Calculated properties

r2SCAN run on amorphous In-Ga oxide (In:Ga = 1:5), Ga atom (bonded to 4 O; 3.62 Å from the defect) at an O vacancy holding one H (charge +1; as H on metal; the missing O was bonded to 4 Ga; nearest metals Ga at 1.9 Å, Ga at 2.2 Å, Ga at 2.3 Å, Ga at 2.5 Å and Ga at 3.3 Å) (remark: such values missed their lab check; a learned potential made the glass) finished: quadrupole coupling C_Q of ⁷¹Ga = 18.3 MHz, field-gradient asymmetry η = 0.39
HSE06 on r2SCAN geometries run on a-InGaO (In:Ga = 1:2), Ga atom (bonded to 4 O; 3.56 Å from the defect) at interstitial H (charge -1; as H on metal; nearest metals Ga at 1.5 Å, In at 2.7 Å, Ga at 2.8 Å, Ga at 3.5 Å and Ga at 3.6 Å) (remark: such values missed their lab check; a learned potential made the glass; usually not the lowest form at this charge; includes a lasting rearrangement of the glass) finished: quadrupole coupling C_Q of ⁷¹Ga = 19.1 MHz
HSE06 on r2SCAN geometries run on amorphous In-Ga-Zn-O (In:Ga:Zn = 2:3:1), Ga atom (with a share of the trapped electrons; neighbours O at 1.90, 1.94 and 1.96 Å; nearest metal In at 2.65 Å; 4.07 Å from the defect) at interstitial H (charge -1; as a hydroxyl; nearest metals Ga at 2.3 Å, Ga at 2.4 Å, In at 2.7 Å, In at 2.8 Å and In at 3.0 Å) (remark: such values missed their lab check; a learned potential made the glass; metals trap two of the electrons, and in HSE06 such forms are almost never as stable as charge +1; includes a lasting rearrangement of the glass) finished: quadrupole coupling C_Q of ⁷¹Ga = -32.9 MHz, field-gradient asymmetry η = 0.59
r2SCAN run on a-GaZnO (Ga:Zn = 5:1), Ga atom (bonded to 5 O; 3.23 Å from the defect) at interstitial H (charge -1; as a hydroxyl; nearest metals Ga at 2.4 Å, Ga at 2.5 Å, Ga at 2.9 Å, Ga at 3.0 Å and Ga at 3.2 Å) (remark: such values missed their lab check; a learned potential made the glass; metals trap two of the electrons; includes a lasting rearrangement of the glass) finished: quadrupole coupling C_Q of ⁷¹Ga = 20.3 MHz, field-gradient asymmetry η = 0.57
LAK on r2SCAN geometries run on amorphous Ga-Zn oxide (Ga:Zn = 2:1), Ga atom (bonded to 4 O at 1.82 to 1.90 Å) (the higher in coupling of 2 such), defect-free, quenched sample 4 (remark: such values missed their lab check; a learned potential made the glass) finished: quadrupole coupling C_Q of ⁷¹Ga = -15.9 MHz
HSE06 on r2SCAN geometries run on amorphous In-Ga-Zn oxide (In:Ga:Zn = 1:4:1), Ga atom (bonded to 5 O; 3.90 Å from the defect) at interstitial H (charge -1; as H on metal; nearest metals Ga at 1.6 Å, Ga at 1.6 Å, Ga at 2.5 Å, Ga at 3.1 Å and Ga at 3.3 Å) (remark: such values missed their lab check; a learned potential made the glass; usually not the lowest form at this charge; includes a lasting rearrangement of the glass) finished: quadrupole coupling C_Q of ⁷¹Ga = 6.1 MHz